Simulation summary

the reaction CH3C(CH3)CHC(CH3)CH3* → Hdmpd* + H* on Ru(10-15), Hdmpd: 2,4-dimethyl-1,3-pentadiene
functional: RPBE//rev-vdW-DF2
Ea from the adsorbed reactant: 0.36 eV

BF2* → BF* + F* on Mo(321) precovered with 23.4 B/nm², 1.11 nm² cell
functional: optB88-vdW//rev-vdW-DF2
remark: the same calculation in rev-vdW-DF2 missed its lab check on clean surfaces' barriers; the layer has a lower arrangement that the search missed; the barrier may be too high, as the path starts above the reactants' lowest state; the surface itself rearranges; the layer rearranges into a lower form than its reference
Ea from the adsorbed reactant: 1.18 eV
transition-state energy relative to that on the clean surface, both referenced to the gas phase: 0.86 eV